With r2SCAN+D4, we obtain for SeO in Ama2 a harmonic mean of the directional hole effective masses of 0.628 m_e.
With rVV10, we obtain for SiHBr<sub>3</sub> in P6<sub>3</sub>, No. 173 a harmonic mean of the directional hole effective masses of 2.097 m_e.